First-principles data

According to PET-OMat-S (machine-learned potential), ZnPtZr<sub>4</sub> (C2/m) (+2% [100] uniaxial strain) has a strain energy of 1.323 meV per atom and a uniaxial tensile stress (negative in compression) of 1.003 GPa.

According to GFN1-xTB (tight binding), InGaP2 (P3m1) (+3% shear strain between [11-20] and [1-100]) has a strain energy of 2.206 meV per atom and a shear stress component of 0.997 GPa.

At the SevenNet-0 (machine-learned potential) level, Pt3PdSi4 (Pm) (-2% uniaxial strain along [100]) shows a strain energy of 1.741 meV per atom and a uniaxial tensile stress (negative in compression) of -1.887 GPa.

According to PET-OMAD-S (machine-learned potential), GaAuScY (P-43m) (+0.8% equibiaxial strain in (001)) has a strain energy of 0.615 meV per atom and a mean in-plane stress σ<sub>∥</sub> (positive = tensile) of 0.604 GPa.

According to PET-MAD-S 1.6 (machine-learned potential), GaInN<sub>2</sub> (P3m1) (+1% equibiaxial strain in (10-10)) has a strain energy of 2.602 meV per atom and a mean in-plane stress σ<sub>∥</sub> (positive = tensile) of 2.992 GPa.

According to PET-OMat-S (machine-learned potential), WMoO6 (Pmma) (-2% biaxial strain in the (100) plane) has a strain energy of 16.04 meV per atom and a mean in-plane stress σ<sub>∥</sub> (positive = tensile) of -9.604 GPa.

According to r2SCAN, Sr3HfTiO7 (I4mm) (-1.2% biaxial strain in the (001) plane) has a strain energy of 4.424 meV per atom and a mean in-plane stress σ<sub>∥</sub> (positive = tensile) of -4.156 GPa.

According to PBE, Mg6SiSnGe (Imm2) (+1.6% biaxial strain in the (010) plane) has a strain energy of 3.477 meV per atom and a mean in-plane stress σ<sub>∥</sub> (positive = tensile) of 1.608 GPa.